Computed values

* GaAlSb2 (space group P-4m2), Co on Al's site, an ordered alloy: r²SCAN+rVV10 Bader charge of the Co atom (defect charge 0) 0.22 e, Bader charge of the Co atom (defect charge -1) 0.26 e
* ordered inverse spinel zinc orthostannate (space group P4122), Co(i) center: r2SCAN meta-GGA Bader charge of the Co atom (defect charge +1) 0.88 e